tetragonal (P42/nmc) Hf0.5Zr0.5O2 with Gd on 12.5% of the cation sites and compensating vacancies on 3.12% of the O sites, clamped to the polar phase's (001) plane at +2% biaxial strain, in its own lowest orientation, one quasi-random Hf14Zr14Gd4O62 cell by r²SCAN+rVV10 (remark: the tetragonal cell is distorted, and is tetragonal only on average) => mean net Bader charge of Zr 2.69 e